{"compound": "SiH(CH3)3(a) → SiH(CH3)2(a) + CH3(a) on silicon-precovered ruthenium (0001) at 11.8 Si nm⁻²", "system": "surface cell area 1.02 nm²", "method": "harmonic transition-state theory on optB88-vdW//rev-vdW-DF2", "remark": "the same calculation in rev-vdW-DF2 missed its lab check on clean surfaces' barriers; the surface itself rearranges; the layer rearranges into a lower form than its reference; the barrier may be too high, as the path starts above the reactants' lowest state; counts from the reactant's rearranged layer; the top may be too high, as its layer is in a higher form than the reactant's; may be too fast, as any rise to the separated fragments isn't counted", "log₁₀ of the forward rate constant kf (s⁻¹) at 200 °C": -4.4, "log₁₀ of the forward rate constant kf (s⁻¹) at 300 °C": -1.7, "log₁₀ of the forward rate constant kf (s⁻¹) at 400 °C": 0.3}
{"compound": "Mo(PF2)(PF3)* → Mo(PF2)* + PF3* on Mo(110)", "method": "harmonic transition-state theory on r2SCAN+rVV10//rev-vdW-DF2", "remark": "the same calculation in rev-vdW-DF2 missed its lab check on barriers; no saddle was found on the path", "log₁₀ of the forward rate constant kf (s⁻¹) at 200 °C": 7.7, "log₁₀ of the forward rate constant kf (s⁻¹) at 300 °C": 8.8, "log₁₀ of the forward rate constant kf (s⁻¹) at 400 °C": 9.6, "common logarithm of the rate constant of the back reaction in s⁻¹ per site, at 300 °C and unit coverages": 12.9}